Calculated properties

[r2SCAN] WVN (space group C2/m): electron-phonon coupling constant λ = 0.580, electrons' mean free path at 300 K = 2.992 nm
[PBEsol] GeSiVW (space group Pmm2, orthorhombic), on the lattice of WTiSiGe: electron-phonon coupling constant λ = 0.463, electrons' mean free path at 300 K = 4.303 nm
[r2SCAN] YAu4In (space group Cmmm): electron-phonon coupling constant λ = 0.474, electrons' mean free path at 300 K = 7.230 nm
[r2SCAN] AuCu4Rh (space group F-43m, cubic): electron-phonon coupling constant λ = 0.222, electrons' mean free path at 300 K = 15.38 nm
[r2SCAN] B4TiY (space group Pmma, orthorhombic), 2 + 2 superlattice: electron-phonon coupling constant λ = 0.340, electrons' mean free path at 300 K = 9.421 nm
[r2SCAN] La2Si3 (space group Imm2, orthorhombic) (remark: doubtful): electron-phonon coupling constant λ = 0.295, electrons' mean free path at 300 K = 5.603 nm
[PBEsol] Pd3Cd (space group Pmm2): electron-phonon coupling constant λ = 0.200, electrons' mean free path at 300 K = 11.48 nm
[r2SCAN] CN3NbW3 (space group Amm2, orthorhombic): electron-phonon coupling constant λ = 0.622, electrons' mean free path at 300 K = 5.350 nm